Computed values

Task: estimate the OFR2 result for CoNi3Cu8 [P-3m1] (remark: doubtful: it includes the strain energy of another functional's geometry).
Answer: formation energy 0.04 eV per atom

Q: What does BEEF-vdW give for MgCd3SeS3 [Amm2]?
A: The formation energy is -0.86 eV per atom.